Simulation summary

Compound & Space group & Case & Theory & Remark & Result \\
\hline
Ru2Al3 & I4/mmm & Ir migration by the vacancy mechanism, on Ru's site, paired with a vacancy of Ru & optB86b-vdW on r²SCAN geometries & the same calculation in r2SCAN missed its lab check & activation energy for diffusion with a frozen-in vacancy concentration 3.27 eV \\
free-standing (111) slab of polar orthorhombic (Pca21) HfO$_2$ with 5 cation layers & - & P ∥ c, 4 × (O → 2 F) per face, 45 Å² cell & r²SCAN+rVV10 & not checked against measurements; the k-mesh can miss a band edge & electron affinity of the P− face measured from the bulk E$_C$ 4.11 eV \\
the aqueous reaction H2O2 + TiF3(OSi(OH)3) → TiF3(OOH) + Si(OH)4 & - & undissociated molecules at 1 mol/L in pure water, no explicit solvent & DLPNO-CCSD(T)/CBS//B3LYP-D4 plus ωB97M-V/SMD solvation & checked against only a few measurements & Gibbs free energy of reaction at 25 °C -3.2 kJ/mol \\
surface reaction of adsorbed Si$_3$H$_8$ with adsorbed Br, giving adsorbed SiH$_3$SiH$_2$SiH$_2$ and HBr, on Si-terminated tetragonal MoSi$_2$(112) carrying 6.5 pre-adsorbed Br per nm² & - & slab area 1.24 × 10⁻¹⁴ cm² per cell & r²SCAN+rVV10//rev-vdW-DF2 & the same calculation in rev-vdW-DF2 missed its lab check on clean surfaces' barriers; the surface itself rearranges; the layer has a lower arrangement that the search missed; the barrier may be too high, as the path starts above the reactants' lowest state; the layer rearranges into a higher form than its reference, and a lower one may exist & E$_{TS}$ − E$_{IS}$, with the reactants adsorbed separately as the initial state 2.32 eV \\
single adatom of W on the Ta(110) substrate capped with one pseudomorphic Mo layer & - & - & r²SCAN+rVV10 & this method missed its lab check on metal adatoms; the added element's arrangement is assumed & adatom binding energy relative to the free atom (negative = bound) -6.315 eV \\
Ru(0001) surface step CH$_3$CH$_2$OH(a) → CH$_2$CH$_2$OH(a) + H(a) (1.9 MeCp/nm² preadsorbed) & - & slab area 1.59 × 10⁻¹⁴ cm² per cell & r²SCAN+rVV10//rev-vdW-DF2 & the same calculation in rev-vdW-DF2 missed its lab check on clean surfaces' barriers & activation barrier relative to the adsorbed reactant 0.92 eV; reverse barrier referenced to the products adsorbed separately 1.12 eV \\
C replacing O near the interface of an amorphous Al$_2$O$_3$ layer on amorphous In$_3$GaZn$_2$O$_8$ & - & 5.3 Å from interface 1 on the amorphous In$_3$GaZn$_2$O$_8$ side & HSE06 & one site in one model; one charge is only metastable; the glass itself may hold the carrier; includes a wider rearrangement of the stack; an unsure charge correction; this method missed its lab check & ε(+6/+4) − E$_{VBM}$, a-In$_3$GaZn$_2$O$_8$ 2.74 eV \\
reaction [Zr(OH)$_2$(H$_2$O)$_6$]²⁺ + C$_2$H$_5$NO$_2$ ⇌ [Zr(C$_2$H$_4$NO$_2$)(OH)(H$_2$O)$_4$]²⁺ + 3 H$_2$O in aqueous solution & - & ligand, in any protonation state: acetohydroxamate & DLPNO-CCSD(T)/CBS//B3LYP-D4 plus ωB97M-V/SMD solvation with no outer waters & not checked against measurements, and ωB97M-V/SMD's mean absolute error on binding constants is 9.3 log units & common logarithm of the reaction equilibrium constant at 25 °C 14.2 \\